First-principles data

r2SCAN run on non-crystalline InGaZnO4, In atom (with a share of the trapped electrons; neighbours O at 2.16, 2.23, 2.32 and 2.39 Å; nearest metal Ga at 3.30 Å; 3.45 Å from the defect) at interstitial H (charge -1; as a hydroxyl; nearest metals Ga at 2.4 Å, Ga at 2.5 Å, Ga at 2.7 Å, In at 2.8 Å and Ga at 2.9 Å) (remark: not checked against measurements; a learned potential made the glass; it may ionize in a larger cell; metals trap two of the electrons, and in HSE06 such forms are almost never as stable as charge +1; without the cell's charged background, about 0.2 eV higher per unit of positive charge; with the core hole its sign may differ) finished: initial-state In 1s core-level binding energy shift relative to the In average in the defect-free film = 0.21 eV, defect-induced initial-state shift in the In 1s binding energy of the same atom = -0.21 eV